| Compound | Case | Functional | Remark | Result |
|---|---|---|---|---|
| loss of one H atom from adsorbed CH3NHCH2 to the Co(0001) surface, leaving CH3NHCH* and H* | - | rev-vdW-DF2 | - | C-H distance in the transition state (breaking bond) 1.62 Å; magnitude of the transition state's imaginary frequency (rigid slab) 808 cm-1; net Bader charge on the adsorbate in the transition state -0.29 e; zero-point correction to the forward barrier -0.15 eV |
| reaction RuCp2* → Ru(cyclo[CCHCHCHCH])(Cp)* + H* on Ru(0001) precovered with 7.5 H per nm² | cell cross-section 1.59 nm^2 | rev-vdW-DF2 | - | C-H distance in the transition state (breaking bond) 1.51 Å; magnitude of the transition state's imaginary frequency (rigid slab) 790 cm-1; net Bader charge on the adsorbate in the transition state -0.08 e; zero-point correction to the forward barrier -0.15 eV |
| surface step Ir(CH2CHCH2)3* + O* → Ir(CH2CHCH2)2(CH2CHCH)* + OH* on the (211) face of iridium | - | rev-vdW-DF2 | - | C-H distance in the transition state (breaking bond) 1.43 Å; H-O distance in the transition state (forming bond) 1.23 Å; magnitude of the transition state's imaginary frequency (rigid slab) 1574 cm-1; net Bader charge on the adsorbate in the transition state -0.79 e; zero-point correction to the forward barrier -0.08 eV |
| elementary step CH3CH* → CH2CH* + H* at the Al/Co-terminated (110) surface of CoAl | - | rev-vdW-DF2 | - | C-H distance in the transition state (breaking bond) 1.50 Å; magnitude of the transition state's imaginary frequency (rigid slab) 780 cm-1; net Bader charge on the adsorbate in the transition state -0.81 e; zero-point correction to the forward barrier -0.05 eV |
| the reaction Sc(CH3CH(CH2)CH3)Cl2* → Sc(CH3C(CH2)CH3)Cl2* + H* on Al/Sc-terminated Al3Sc(111) | - | rev-vdW-DF2 | the barrier may be too low, as DFT didn't follow the whole path | C-H distance in the transition state (breaking bond) 1.68 Å; magnitude of the transition state's imaginary frequency (rigid slab) 625 cm-1; net Bader charge on the adsorbate in the transition state -0.64 e; zero-point correction to the forward barrier -0.15 eV |
| cyclo[C(CH2CH3)CH2CH2CH2CH2](ads) → cyclo[C(CH2CH3)CH2CH2CH2CH](ads) + H(ads) over Al-terminated RuAl (100) | - | rev-vdW-DF2 | - | C-H distance in the transition state (breaking bond) 1.85 Å; magnitude of the transition state's imaginary frequency (rigid slab) 439 cm-1; net Bader charge on the adsorbate in the transition state -0.90 e; zero-point correction to the forward barrier -0.13 eV |
| CH3NCH2* ⟶ CH3NCH* + H* at the Ni-terminated (100) facet of δ-phase Ni2Si (lattice constants b < a < c) | - | rev-vdW-DF2 | - | C-H distance in the transition state (breaking bond) 1.54 Å; magnitude of the transition state's imaginary frequency (rigid slab) 833 cm-1; net Bader charge on the adsorbate in the transition state -0.27 e; zero-point correction to the forward barrier -0.16 eV |
| loss of one H atom from adsorbed CH2CCH to the Cu(111) surface, leaving CHCCH* and H* | - | rev-vdW-DF2 | - | C-H distance in the transition state (breaking bond) 1.75 Å; magnitude of the transition state's imaginary frequency (rigid slab) 1067 cm-1; net Bader charge on the adsorbate in the transition state -0.64 e; zero-point correction to the forward barrier -0.16 eV |
| surface step C2H5* + O* → C2H4* + OH* on the (111) face of molybdenum | - | rev-vdW-DF2 | - | C-H distance in the transition state (breaking bond) 1.48 Å; H-O distance in the transition state (forming bond) 1.24 Å; magnitude of the transition state's imaginary frequency (rigid slab) 1365 cm-1; net Bader charge on the adsorbate in the transition state -1.40 e; zero-point correction to the forward barrier -0.13 eV |
| Ir(CH2CHCH2)(CO)3(ads) → Ir(CH2CCH2)(CO)3(ads) + H(ads) on Si-terminated IrSi(011) (axes b < a < c) | - | rev-vdW-DF2 | - | C-H distance in the transition state (breaking bond) 1.75 Å; magnitude of the transition state's imaginary frequency (rigid slab) 628 cm-1; net Bader charge on the adsorbate in the transition state -1.42 e; zero-point correction to the forward barrier -0.21 eV |
| elementary step CH2CCHC* → CH2CCC* + H* at the Co/Si-terminated (100) surface of CoSi | - | rev-vdW-DF2 | - | C-H distance in the transition state (breaking bond) 1.81 Å; magnitude of the transition state's imaginary frequency (rigid slab) 589 cm-1; net Bader charge on the adsorbate in the transition state -2.47 e; zero-point correction to the forward barrier -0.15 eV |
| reaction Ti(N(CH3)2)3(Cp)* → Ti(CH3NCH2)(N(CH3)2)2(Cp)* + H* on Si-terminated C54-TiSi2(111) | - | rev-vdW-DF2 | the barrier may be too low, as DFT didn't follow the whole path | C-H distance in the transition state (breaking bond) 1.96 Å; magnitude of the transition state's imaginary frequency (rigid slab) 237 cm-1; net Bader charge on the adsorbate in the transition state -0.52 e; zero-point correction to the forward barrier -0.18 eV |